DFT results

According to transition-state theory on r2SCAN+rVV10, the reaction Ru(EtCp)2 → Ru(EtCp)* + EtCp* (Ru(EtCp)2 = bis(ethylcyclopentadienyl)ruthenium) on clean Cu(110) surface (1.08 nm² surface unit cell, gas-phase pressure of 10 Pa) (remark: this method missed its lab check on sticking probabilities; crowded by its periodic images; the saddle covers only part of the step; with estimated vibrations) has a log10 of the net turnover frequency in s⁻¹ at 150 °C, neglecting competing reactions of 0.9, a log10 of the net turnover frequency in s⁻¹ at 250 °C, neglecting competing reactions of 2.2, a log10 of the net turnover frequency in s⁻¹ at 350 °C, neglecting competing reactions of 1.8 and a log10 of the net turnover frequency in s⁻¹ at 450 °C, neglecting competing reactions of 1.4. At the transition-state theory on ωB97M-V//r2SCAN+rVV10 level, the reaction InCp → In* + C5H5* (InCp = (cyclopentadienyl)indium) on amorphous HfO2 surface with an OH density of 6.7 nm⁻² (1.19 nm² surface unit cell, gas-phase pressure of 10 Pa) (remark: r2SCAN+rVV10 missed its lab check on sticking probabilities; one patch of a glass that a learned potential made; the product can fall back, so it assumes a further step that takes 1 s; with estimated vibrations) shows a log10 of the net turnover frequency in s⁻¹ at 150 °C, neglecting competing reactions of -7.4, a log10 of the net turnover frequency in s⁻¹ at 250 °C, neglecting competing reactions of -8.5, a log10 of the net turnover frequency in s⁻¹ at 350 °C, neglecting competing reactions of -9.2 and a log10 of the net turnover frequency in s⁻¹ at 450 °C, neglecting competing reactions of -9.8. According to transition-state theory on r2SCAN+rVV10, the reaction O-H* + Ru(tmm)(CO)3 → O-Ru(CO)3(tmm·H)* (Ru(tmm)(CO)3 = tricarbonyl(trimethylenemethane)ruthenium) at a full inhibitor layer of bis(dimethylamino)dimethylsilane (bound by SiMe2(NMe2)2 + H* → SiC4H12N* + C2H7N; 2.0 per nm²) on amorphous MoO3 with 4.1 × 10¹⁴ OH/cm² (model of Mo native oxide) (1.46 nm² surface unit cell, gas-phase pressure of 10 Pa) (remark: not checked against measurements; a structure isn't fully relaxed; from a constrained structure, not a true saddle; one patch of a glass that a learned potential made; the product can fall back, so it assumes a further step that takes 1 s; with estimated vibrations) has a log10 of the net turnover frequency in s⁻¹ at 150 °C, neglecting competing reactions of -13.6, a log10 of the net turnover frequency in s⁻¹ at 250 °C, neglecting competing reactions of -13.6 and a log10 of the net turnover frequency in s⁻¹ at 350 °C, neglecting competing reactions of -13.5. At the transition-state theory on optB88-vdW//r2SCAN+rVV10 level, the reaction [C8H17S]* + HfCl4 → Cl* + [C8H17S]HfCl3* at a full inhibitor layer of 1-octanethiol (bound by OctSH → C8H17S* + ½ H2; 6.1 per nm²), less one molecule per cell, on bare W(110) (1.48 nm² cell, gas at 10 Pa) (remark: not checked against measurements; from a constrained structure, not a true saddle; the product can fall back, so it assumes a further step that takes 1 s; the top may be a constrained point on the way into the layer; with estimated vibrations) shows a log10 of the net turnover frequency in s⁻¹ at 150 °C, neglecting competing reactions of -16.7, a log10 of the net turnover frequency in s⁻¹ at 250 °C, neglecting competing reactions of -16.2 and a log10 of the net turnover frequency in s⁻¹ at 350 °C, neglecting competing reactions of -15.8. According to transition-state theory on HSE06-D3(BJ)//r2SCAN+rVV10, the reaction Ru(tmm)(CO)3 → Ru(tmm)(CO)2* + CO (Ru(tmm)(CO)3 = tricarbonyl(trimethylenemethane)ruthenium) at a full inhibitor layer of (dimethylamino)dimethyl(octyl)silane (bound by SiMe2(nOct)(NMe2) + H* → SiC10H23* + C2H7N; 2.8 per nm²) on amorphous SiO2 surface with an OH density of 4.1 nm⁻² (1.45 nm² surface unit cell, gas-phase pressure of 10 Pa) (remark: not checked against measurements; from a constrained structure, not a true saddle; one patch of a glass that a learned potential made; the final products' energy is unknown; the slab has a lower form; with estimated vibrations) has a log10 of the net turnover frequency in s⁻¹ at 150 °C, neglecting competing reactions of -45.2, a log10 of the net turnover frequency in s⁻¹ at 250 °C, neglecting competing reactions of -36.9 and a log10 of the net turnover frequency in s⁻¹ at 350 °C, neglecting competing reactions of -31.2. At the transition-state theory on rev-vdW-DF2//r2SCAN+rVV10 level, the reaction [C4H6O2]H* + RuO4 → [C4H6O2]ORuO2(OH)* at a full inhibitor layer of butanoic acid (bound by nPrCOOH → C4H7O2* + ½ H2; 6.3 per nm²), less one molecule per cell, on clean Ru(0001) surface (1.57 nm² surface unit cell, gas-phase pressure of 10 Pa) (remark: not checked against measurements; an unconfirmed saddle; the adsorbed precursor is ionized, so this holds only at about one per cell; with estimated vibrations) shows a log10 of the net turnover frequency in s⁻¹ at 150 °C, neglecting competing reactions of -9.0, a log10 of the net turnover frequency in s⁻¹ at 250 °C, neglecting competing reactions of -7.4 and a log10 of the net turnover frequency in s⁻¹ at 350 °C, neglecting competing reactions of -6.5. According to transition-state theory on r2SCAN+rVV10, the reaction ZnEt2 → ZnEt* + Et* (ZnEt2 = diethylzinc) at a full inhibitor layer of aniline (bound by aniline → C6H6N* + ½ H2; 4.5 per nm²) on bare (100) face of TiN (1.78 nm² surface unit cell, gas-phase pressure of 10 Pa) (remark: not checked against measurements; the product can fall back, so it assumes a further step that takes 1 s; with estimated vibrations) has a log10 of the net turnover frequency in s⁻¹ at 150 °C, neglecting competing reactions of -26.8, a log10 of the net turnover frequency in s⁻¹ at 250 °C, neglecting competing reactions of -24.2 and a log10 of the net turnover frequency in s⁻¹ at 350 °C, neglecting competing reactions of -22.5.